Calculated properties

With HSE06, of the electrons alone, at long wavelengths, we obtain for monoclinic Y2CaTe4 (P2/m) a n_max − n_min of 0.267 and a refractive index (RI) of 2.613.

With r2SCAN+rVV10, from the Fermi surface, we obtain for orthorhombic CuAsTe (Pnma) a mean plasma frequency of 1.81 eV.

Calculations on cubic SnCuMg (F-43m) with PBEsol yield a calculated band gap of 0.00 eV.

With r2SCAN, we obtain for trigonal AlMoSi (P3_212) a r2SCAN electron-phonon resistivity at 300 K in the lowest-resistivity direction, including any SOC correction of 28.45 μΩ cm.

As measured, AlN (P63mc) has a band gap of 6.2 eV (2H, 300 K). Calculations on AlN with HSE06+D3 yield a calculated band gap of 5.83 eV.

Calculations on rhombohedral ZnHgSeS (R3m) with r2SCAN+rVV10 yield a calculated lowest direct bandgap of 0.61 eV.

With r2SCANh, we obtain for tetragonal BeHg4Se5 (I-4) a calculated lowest direct bandgap of 0.60 eV, a ρ_calc of 7.65 g cm⁻³ and a signed distance to the hull of all other phases (positive above) of 20 meV atom⁻¹.

Calculations on cubic La4Te3 (I-43d) with r2SCAN+rVV10 yield a calculated band gap of 0.00 eV.